DFT results

Calculations on CH3OH* dissociation to CH2OH* + H* on CH2CHCH2/Ru(0001) with 2.9 CH2CHCH2 species/nm² (periodic surface cell of 1.02 square nanometres) with RPBE//rev-vdW-DF2 (remark: it binds differently on the clean surface) yield a ΔΔE_TS (covered − clean, each vs. gas phase) of 0.61 eV.

With optB88-vdW//rev-vdW-DF2, we obtain for the elementary step N2H4* → NH2NH* + H* on Rh(111) precovered with 1.3 cyclopentadienyl groups per nm² (periodic surface cell of 1.57 square nanometres) (remark: the same calculation in rev-vdW-DF2 missed its lab check on clean surfaces' barriers; the clean surface's cell may differ in width) a ΔΔE_TS (covered − clean, each vs. gas phase) of 0.17 eV.

With optB88-vdW//rev-vdW-DF2, we obtain for the reaction CH3OH* → CH3* + OH* on Mo(321) precovered with 1.2 PhEt per nm² (1.67 nm² cell, PhEt: ethylbenzene) (remark: the same calculation in rev-vdW-DF2 missed its lab check on clean surfaces' barriers; the clean surface's cell may differ in width) a ΔΔE_TS (covered − clean, each vs. gas phase) of 0.14 eV.

With rev-vdW-DF2, we obtain for the surface reaction Ir(acac)3(ads) → Ir(acac)2(ads) + acac(ads) on Ir(111) at an initial Al coverage of 11.2 nm⁻² (1.61 nm² cell, acac: acetylacetonate) (remark: this method missed its lab check on clean surfaces' barriers; the surface itself rearranges; the layer rearranges into a higher form than its reference, and a lower one may exist; the search may have missed a lower arrangement of the layer; the clean surface was searched harder than the layer; DFT didn't follow the whole path; the clean surface's value is doubtful; it binds differently on the clean surface) a ΔΔE_TS (covered − clean, each vs. gas phase) of -2.21 eV.